wurtzite AlP (P63mc), (10-10) surface, 6.7 Å film
functional: HSE06
calculated E_gap: 2.59 eV
measured: bulk AlP (zincblende, F-43m): band gap 2.45 eV (298 K, indirect)

TiSnS4 (I-4), neutral Sn vacancy, 30-atom cell, from the pure elements
functional: PET-MAD-S 1.6 (machine-learned potential)
formation enthalpy: 2.95 eV

orthorhombic MoW2Si6 (C222)
functional: PBE
remark: doubtful: it includes the strain energy of another functional's geometry
ΔE_f: -0.33 eV per atom

rocksalt SrS (001), slab thickness = 12.0 Å
functional: PET-OMAD-S (machine-learned potential)
E_surf: 0.42 J m-2

monoclinic InY5N6 (C2/m)
functional: PBE
average electron effective mass: 0.29 m_e

monoclinic ordered Ge0.25Si0.75 (100) (C2/m), H-passivated thin film, t = 18.9 Å
functional: r2SCAN
VBM depth below vacuum: 4.76 eV

orthorhombic AlNb (010) (Cmmm), slab thickness = 12.9 Å
functional: r2SCAN+rVV10
remark: doubtful: it includes the strain energy of another functional's geometry
E_surf: 2.04 J m-2

rhombohedral C (R-3m), 2D sheet, 3-layer slab
functional: optB88-vdW
calculated E_gap: 0.00 eV
measured: C (graphene, P6/mmm): band gap 0.26 eV (film, epitaxial monolayer on SiC, substrate-induced gap)

orthorhombic Al3Mg (Cmmm), Sn_Mg, sublattice concentration 1/8
functional: PBE
remark: doubtful: it includes the strain energy of another functional's geometry
substitutional energy: 0.56 eV

In3Ga2P4As (R3m), (11-20) surface, 4.1 Å film
functional: LDA
VBM depth below vacuum: 5.50 eV

AgAlTe2 (I-42d), Ge substituting for Al, 1 in 10
functional: PBE0
remark: doubtful
calculated largest E_g near the Fermi energy: 1.103 eV
measured: undoped AgAlTe2 (I-42d): band gap 2.27 eV

orthorhombic MoFeAs2 (Pmn2_1)
functional: PBE
length of lattice vector a: 3.348 Å
unit-cell edge length b: 5.810 Å
cell length c: 6.343 Å